## Ta$_{2}$IrGa$_{3}$ (P6$_{3}$/mmc)
DFT (r2SCAN) results
4p orbital population per Ga atom (occupied states): 2.3
barycentre of the filled part of the Ga 4p band referenced to the Fermi energy: -4.67 eV

## La$_{2}$Fe$_{2}$Ni$_{15}$ (R$\bar{3}$m)
DFT (r2SCAN) results
3d orbital population per Ni atom (occupied states): 8.8
barycentre of the filled part of the Ni 3d band referenced to the Fermi energy: -2.13 eV

## BaZn$_{4}$Sn$_{12}$ (Im$\bar{3}$)
DFT (r2SCAN) results
5p orbital population per Sn atom (occupied states): 2.8
barycentre of the filled part of the Sn 5p band referenced to the Fermi energy: -2.77 eV

## BaSi(BO$_{3}$)$_{2}$ (R$\bar{3}$)
DFT (r2SCAN) results
5p orbital population per Ba atom (occupied states): 5.9
Ba 5p-band center vs. VBM (occupied states): -10.34 eV
3p orbital population per Si atom (occupied states): 1.0
Si 3p-band center vs. VBM (occupied states): -6.23 eV
2p orbital population per B atom (occupied states): 1.1
B 2p-band center vs. VBM (occupied states): -4.82 eV